With DD-r²SCAN, we obtain for the Te–S complex (Te$_{\mathrm{Si}}$–S$_{\mathrm{Si}}$) in Si (net magnetization 1 μB (q = +1), 0 μB (q = 0)) (remark: depends on the cell's size; such barriers missed their lab check, and real ones can be far lower) a nonradiative electron capture barrier in the Marcus approximation, charge state +1 before capture of 0.29 eV. Calculations on the vacancy–P complex (v$_{\mathrm{C}}$–P$_{\mathrm{C}}$) in 4H-SiC (P6$_3$mc) (C h site and C k site, spin polarization 1 μB at q=+2, 0 μB at q=+1, metastable atomic arrangement at q=+2) with hybrid DFT (HSE06) (remark: such barriers missed their lab check, and real ones can be far lower) yield a nonradiative electron capture barrier in the Marcus approximation, charge state +2 before capture of 1.05 eV, a hole capture barrier E$_b$ (classical, CCD, initial charge state q = +1) of 0.07 eV and a ΔE$_b$ for h⁺ capture (Marcus), initial charge state +1 of 0.06 eV.